Calculated properties

Task: estimate the r2SCAN result for a Zn atom (neighbours O at 1.92, 1.94 and 2.09 Å; H at 1.76 Å; nearest metal Zn at 2.95 Å; 1.76 Å from the defect) at an O vacancy holding two H (charge +2; as one H on metal and a hydroxyl; the missing O was bonded to 3 In and 1 Zn; nearest metals Zn at 2.1 Å, In at 2.1 Å, In at 2.2 Å, In at 2.7 Å and Zn at 2.8 Å) in amorphous InZnO_x (In/Zn = 1/3) (remark: such values missed their lab check; a learned potential made the glass).
Answer: QCC C_Q for Zn-67 24.4 MHz and asymmetry η_Q of the quadrupole coupling tensor 0.74

Q: What does r2SCAN give for a Zn atom (bonded to 4 O; 3.69 Å from the defect) at interstitial H (charge -1; as H on metal; nearest metals Ga at 1.7 Å, In at 2.1 Å, In at 2.4 Å, Zn at 2.8 Å and In at 3.0 Å) in a-In–Ga–Zn–O with cation ratio In:Ga:Zn = 1:2:1 (remark: such values missed their lab check; a learned potential made the glass; usually not the lowest form at this charge; includes a lasting rearrangement of the glass)?
A: The QCC C_Q for Zn-67 is -21.2 MHz and the asymmetry η_Q of the quadrupole coupling tensor is 0.71.

Task: estimate the r2SCAN result for a Zn atom (bonded to 4 O; 3.75 Å from the defect) at interstitial H (charge -1; as a hydroxyl; nearest metals Zn at 2.4 Å, Zn at 2.4 Å, Zn at 2.6 Å, Zn at 2.6 Å and Zn at 3.3 Å) in amorphous GaZnO_x (Ga/Zn = 1/5) (remark: such values missed their lab check; a learned potential made the glass; it may ionize in a larger cell; metals trap two of the electrons, and in HSE06 such forms are almost never as stable as charge +1; includes a lasting rearrangement of the glass).
Answer: QCC C_Q for Zn-67 17.8 MHz and asymmetry η_Q of the quadrupole coupling tensor 0.83

Task: estimate the LAK on r2SCAN geometries result for a Zn atom (bonded to 4 O; 3.29 Å from the defect) at interstitial H (charge -1; as a hydroxyl; nearest metals In at 2.3 Å, In at 2.7 Å, Zn at 2.8 Å, In at 2.8 Å and Zn at 3.0 Å) in amorphous In-Zn oxide (In:Zn = 1:1) (remark: such values missed their lab check; a learned potential made the glass; it may ionize in a larger cell; metals trap two of the electrons, and in HSE06 such forms are almost never as stable as charge +1; includes a lasting rearrangement of the glass).
Answer: QCC C_Q for Zn-67 16.6 MHz

Q: What does r2SCAN give for a Zn atom (bonded to 4 O at 1.94 to 2.02 Å) in a-In–Ga–Zn–O with cation ratio In:Ga:Zn = 2:1:3 (defect-free, quenched sample 1) (remark: such values missed their lab check; a learned potential made the glass; the sign means little, as η is near 1)?
A: The QCC C_Q for Zn-67 is 13.1 MHz and the asymmetry η_Q of the quadrupole coupling tensor is 1.

Q: What does r2SCAN give for a Zn atom (neighbours O at 1.97, 1.99 and 2.05 Å; H at 1.63 Å; nearest metal Zn at 2.85 Å; 1.63 Å from the defect) at an O vacancy holding two H (charge 0; as two H on metals; the missing O was bonded to 1 In, 1 Ga and 2 Zn; nearest metals Zn at 2.0 Å, Zn at 2.0 Å, Ga at 2.5 Å, In at 2.8 Å and Zn at 3.1 Å) in a-In–Ga–Zn–O with cation ratio In:Ga:Zn = 2:1:2 (remark: such values missed their lab check; a learned potential made the glass; includes a lasting rearrangement of the glass)?
A: The QCC C_Q for Zn-67 is 26.7 MHz and the asymmetry η_Q of the quadrupole coupling tensor is 0.28.

Task: estimate the LAK on r2SCAN geometries result for a Zn atom (bonded to 4 O at 1.89 to 2.12 Å) in amorphous GaZnO_x (Ga/Zn = 1/1) (defect-free, quenched sample 2) (remark: such values missed their lab check; a learned potential made the glass).
Answer: QCC C_Q for Zn-67 -17.7 MHz

Q: What does HSE06 on r2SCAN geometries give for a Zn atom (bonded to 4 O; 3.77 Å from the defect) at interstitial H (charge -1; as a hydroxyl; nearest metals Ga at 2.4 Å, Zn at 2.5 Å, Zn at 2.9 Å, Zn at 2.9 Å and Ga at 3.1 Å) in amorphous InGaZnO4 (cooled at 3 K/ps) (remark: such values missed their lab check; a learned potential made the glass; metals trap two of the electrons, and in HSE06 such forms are almost never as stable as charge +1)?
A: The QCC C_Q for Zn-67 is -24.7 MHz.

Q: What does HSE06 on r2SCAN geometries give for a Zn atom (bonded to 4 O; 3.10 Å from the defect) at interstitial H (charge -1; as a hydroxyl; nearest metals Zn at 2.4 Å, Zn at 2.4 Å, Zn at 2.6 Å, Zn at 2.8 Å and Zn at 2.9 Å) in amorphous InZnO_x (In/Zn = 1/5) (remark: such values missed their lab check; a learned potential made the glass; it may ionize in a larger cell; metals trap two of the electrons, and in HSE06 such forms are almost never as stable as charge +1; includes a lasting rearrangement of the glass)?
A: The QCC C_Q for Zn-67 is 17.9 MHz.

Q: What does HSE06 on r2SCAN geometries give for a Zn atom (bonded to 4 O; 2.63 Å from the defect) at interstitial H (charge -1; as H on metal; nearest metals Zn at 1.6 Å, Zn at 1.9 Å, Zn at 2.6 Å, Zn at 2.8 Å and Zn at 2.9 Å) in a-In–Ga–Zn–O with cation ratio In:Ga:Zn = 1:1:4 (remark: such values missed their lab check; a learned potential made the glass; usually not the lowest form at this charge; includes a lasting rearrangement of the glass; the sign means little, as η is near 1)?
A: The QCC C_Q for Zn-67 is 20.1 MHz.

Q: What does LAK on r2SCAN geometries give for a Zn atom (bonded to 4 O at 1.92 to 2.01 Å) in a-In–Ga–Zn–O with cation ratio In:Ga:Zn = 1:3:6 (defect-free, quenched sample 4) (remark: such values missed their lab check; a learned potential made the glass)?
A: The QCC C_Q for Zn-67 is -16.5 MHz.

Task: estimate the r2SCAN result for a Zn atom (bonded to 4 O; to 5 O without the defect; 2.61 Å from the defect) at an O vacancy holding one H (charge +1; as H on metal; the missing O was bonded to 1 In, 1 Ga and 1 Zn; nearest metals Ga at 1.8 Å, In at 2.3 Å, Zn at 2.6 Å, Ga at 3.3 Å and Zn at 3.5 Å) in amorphous In-Ga-Zn oxide (In:Ga:Zn = 2:1:1) (remark: such values missed their lab check; a learned potential made the glass).
Answer: QCC C_Q for Zn-67 30.9 MHz and asymmetry η_Q of the quadrupole coupling tensor 0.42

Task: estimate the HSE06 on r2SCAN geometries result for a Zn atom (bonded to 4 O at 1.93 to 1.95 Å) in amorphous InZnO_x (In/Zn = 1/2) (defect-free, quenched sample 1) (remark: such values missed their lab check; a learned potential made the glass; the sign means little, as η is near 1).
Answer: QCC C_Q for Zn-67 17.9 MHz

Q: What does LAK on r2SCAN geometries give for a Zn atom (bonded to 5 O; 3.22 Å from the defect) at an O vacancy holding two H (charge +2; as one H on metal and a hydroxyl; the missing O was bonded to 2 In and 2 Zn; nearest metals Zn at 1.8 Å, In at 2.1 Å, In at 2.4 Å, Zn at 3.0 Å and Ga at 3.4 Å) in a-In–Ga–Zn–O with cation ratio In:Ga:Zn = 1:1:2 (remark: such values missed their lab check; a learned potential made the glass)?
A: The QCC C_Q for Zn-67 is -26.9 MHz.

Q: What does r2SCAN give for a Zn atom (bonded to 4 O and 1 H; to 4 O without the defect; 1.80 Å from the defect) at interstitial H (charge -1; as H on metal; nearest metals Zn at 1.7 Å, Zn at 1.8 Å, Zn at 2.7 Å, Zn at 3.1 Å and Zn at 3.2 Å) in amorphous In-Ga-Zn oxide (In:Ga:Zn = 5:1:6) (remark: such values missed their lab check; a learned potential made the glass; usually not the lowest form at this charge)?
A: The QCC C_Q for Zn-67 is 12.8 MHz and the asymmetry η_Q of the quadrupole coupling tensor is 0.54.

Task: estimate the r2SCAN result for a Zn atom (bonded to 4 O at 1.89 to 2.02 Å) in a-In–Ga–Zn–O with cation ratio In:Ga:Zn = 3:2:1 (defect-free, quenched sample 2) (remark: such values missed their lab check; a learned potential made the glass; the sign means little, as η is near 1).
Answer: QCC C_Q for Zn-67 17.8 MHz and asymmetry η_Q of the quadrupole coupling tensor 0.90